DFT results

formula  symmetry  functional  N(E_F) [per eV per atom]
ZnPdRh2O6  Cmmm  r2SCAN  0.51
MoPd3Pt3  P63/m  r2SCAN  0.65
ThCr2Si2-type ScCo2Si2  -  r2SCAN  0.42
Sc4MgAg  P4/mmm  r2SCAN  0.67